Within r²SCAN+rVV10, trigonal Ca₄H₂O₅ (P3̄m1) is found to have a magnetization M of 0.00 μB/atom.
rhombohedral Br₂PtTeY₃ (R3m) was studied in optB86b-vdW, where its magnetization M equals 0.00 μB/atom.
Na2ThP2 (R-3m) was studied in DFT-r2SCAN, where its magnetization M equals 0.00 μB/atom.
orthorhombic BeCN₂ (Pmc2₁) was studied in DFT-r2SCAN, where its magnetization M equals 0.00 μB/atom.
Within DFT-r2SCAN, trigonal AsLiS₂Tm₂ (P3̄m1) (remark: 4f moments left out) is found to have a magnetization M of 0.00 μB/atom.
orthorhombic Ag₇Sb (Pmmn) was studied in DFT-r2SCAN, where its magnetization M equals 0.00 μB/atom.
Within DFT-r2SCAN, orthorhombic B₄ReW₃ (Imm2) is found to have a magnetization M of 0.00 μB/atom.
MgCoNiSi2 (P4/nmm) was studied in DFT-PBEsol, where its magnetization M equals 0.00 μB/atom.
Within r²SCAN+rVV10, CdClF (P4/nmm) is found to have a magnetization M of 0.00 μB/atom.
Within DFT-r2SCAN, CuZn2ScS4 (P3m1) is found to have a magnetization M of 0.00 μB/atom.
Within r²SCAN+rVV10, tetragonal La₂Te₃Th (I4/mmm) is found to have a magnetization M of 0.00 μB/atom.
Within DFT-r2SCAN, PtBe (P213) is found to have a magnetization M of 0.00 μB/atom.
orthorhombic perovskite LaO₃Sc was studied in r²SCAN+rVV10, where its magnetization M equals 0.00 μB/atom.
Within DFT-r2SCAN, orthorhombic AsCa₃N (Pnma) is found to have a magnetization M of 0.00 μB/atom.
Rb2Cu9S6 (C2) was studied in DFT-r2SCAN, where its magnetization M equals 0.00 μB/atom.
Within DFT-r2SCAN, tetragonal AlIr₇ (P4/mmm) is found to have a magnetization M of 0.00 μB/atom.